Calculated properties

Compound, Symmetry, System, Method, Result, measured
orthorhombic AlCuNi, #63, (010) surface, RPBE, adsorption energy of H by RPBE -0.40 eV, -
KSbP2S6, P21, (001) surface, DFT-r2SCAN, surface energy 0.18 J/m², -
rock-salt HfN, Fm-3m, -, r2SCAN+rVV10, density 13.89 g/cm³; energy above competing phases 38 meV/atom; cohesive energy 7.71 eV/atom; states at Fermi level 0.30 per eV per atom, "density 13.9 g/cm³ (cubic), cohesive energy 7.57 eV per atom (cubic, atomization energy from thermochemical data at 298 K)"
tetragonal GeIn₂Te₄, #82, -, r2SCAN+rVV10, energy of formation -0.22 eV per atom, -
monoclinic C₃Hf₂Nb₂, #12, (311̄) surface, RPBE, adsorption energy of O by RPBE -2.11 eV; adsorption energy of C by RPBE 0.44 eV; adsorption energy of C less that of O by RPBE 2.56 eV, -
Ti5In2, C2/m, (001) surface, DFT-r2SCAN, work function 3.52 eV, -
triclinic BeFe₄O₃₂P₈Zn₇, #1, -, r2SCAN+U, shear modulus 35 GPa; Young's modulus 97 GPa, -
SrCa2O3, Immm, -, DFT-HSE06, calculated least direct gap 5.16 eV, -
Ti2ON2, P1, (010) surface, DFT-r2SCAN, surface energy 1.41 J/m², -
monoclinic P₅Y, #11, -, DFT-r2SCAN, energy of formation -0.65 eV per atom, -
RhSn7O16, R-3, -, r2SCANh, volume 10.8 Å³ per atom, -
GaBP2, I-42d, -, DFT-r2SCAN, volume 15.5 Å³ per atom, -
tetragonal Li₃O₄U, #139, -, DFT-r2SCAN, largest atomic moment 0.83 μB; magnetisation 0.00 T; lead of parallel spins over the best other order -5 meV per magnetic atom, -
tetragonal AsTe₄Y₅, #139, -, r2SCAN+rVV10, calculated band gap 0.00 eV, -
orthorhombic B₄CuO₇, #63, -, r2SCAN+U+rVV10, volume 7.4 Å³ per atom, -
tetragonal Ga₁₆Ge₇S₈Si, #82, -, r2SCANh, energy of formation -0.39 eV per atom, -
Na2ZrSe3, C2/m, start: r²SCAN, GW (G0W0@r2SCAN), calculated band gap 2.57 eV, -
Y2MgNi2, P4/mbm, "(100) surface, no spin", DFT-r2SCAN, surface energy 1.30 J/m², -
tetragonal BaN₂Ti, #129, -, HISS, calculated band gap by HISS 2.32 eV; calculated excess of the least direct gap over the band gap by HISS 0.29 eV, -
orthorhombic CNb₃P, #63, -, DFT-r2SCAN, shear modulus 116 GPa; Young's modulus 300 GPa, -
monoclinic LaSe₂, #14, (100) surface, r2SCAN+rVV10, ionization potential 5.31 eV, -
rhombohedral AlGeTe, #166, -, DFT-HSE06, calculated band gap 1.45 eV, -
Sc5MgCo4, P4/mmm, -, DFT-r2SCAN, energy of formation -0.27 eV per atom, -
tetragonal GaHf₄Ni, #124, (210) surface, DFT-r2SCAN, surface energy 2.09 J/m², -